First-principles data

[hybrid DFT (HSE06)] m-HfO₂, Li interstitial defect complexed with Y on the Hf site, -1 charge state, S = 1/2, symmetry close to C1 (remark: this charge is never the stable one): sum of Hf atomic spin populations = 0.63 electrons, sum of Li atomic spin populations = 0.01 electrons, sum of O atomic spin populations = 0.37 electrons, sum of Y atomic spin populations = 0.00 electrons
[DD-PBE0 on HSE06 geometries] C-type Y₂O₃, Zr on the Y site complexed with Hf on the Y site, net charge +1, electron spin 1/2, host Y sites with 6 bonds to O averaging 2.28 Å and 6 averaging 2.28 Å, symmetry close to C1: sum of Hf atomic spin populations = 0.01 electrons, sum of O atomic spin populations = 0.39 electrons, sum of Y atomic spin populations = 0.30 electrons, sum of Zr atomic spin populations = 0.30 electrons
[r2SCAN on HSE06 geometries] ZrHfO₄ [Pc, #7], Y on the Zr site complexed with N on the O site, polar orthorhombic polymorph, (001) planes occupied alternately by hafnium and zirconium, net charge +1, electron spin 1/2, at the oxygen position averaging 2.11 Å from 2 Hf and 1 Zr, symmetry close to C1: sum of Hf atomic spin populations = 0.00 electrons, sum of N atomic spin populations = 0.66 electrons, sum of O atomic spin populations = 0.31 electrons, sum of Y atomic spin populations = 0.02 electrons, sum of Zr atomic spin populations = 0.01 electrons